Q: What does r²SCAN+U and HSE06 give for rhombohedral NiTi4(PO4)6 (R-3)?
A: The centre of the most intense infrared absorption band is 939 1/cm, the intensity of the strongest infrared line is 12329 km/mol, the sum of infrared (IR) band intensities is 52641 km/mol and the highest infrared-active longitudinal optical mode frequency is 1297 1/cm.

Task: estimate the r2SCAN result for orthorhombic Ag2SnGeS4 (Pmn21) (at 300 K).
Answer: cubic anharmonic force as a percentage of the harmonic force at classical thermal displacements 23, 100 × τ_4ph⁻¹/τ_total⁻¹ for heat-carrying modes 20 and percent of lattice heat conduction due to interband phonon tunneling 18

Q: What does r²SCAN+rVV10 give for monoclinic Rb3BS3 (P21/c) (at 300 K)?
A: The median free path of the heat carriers is 9.9 nm, the median group velocity v_g of the heat carriers is 1.6 km/s and the median relaxation time of heat-carrying phonons is 5.2 ps.

Task: estimate the r2SCAN result for rhombohedral RbCd(NO2)3 (R3).
Answer: centre of the most intense infrared absorption band 1297 1/cm, intensity of the strongest infrared line 1580 km/mol, sum of infrared (IR) band intensities 3262 km/mol and highest infrared-active longitudinal optical mode frequency 1397 1/cm